Calculated properties

a-InGaZnO$_{4}$ (low density, 5.24 g/cc), O atom (neighbours Ga at 1.83 Å (which has 4 O), In at 2.09 Å (5 O), In at 2.19 Å (5 O)), melt-quench model no. 4, without defects; r2SCAN ΔSCF (remark: not checked against measurements; a learned potential made the glass); O 1s chemical shift in binding energy, referenced to the average of all O sites in the defect-free film: -0.07 eV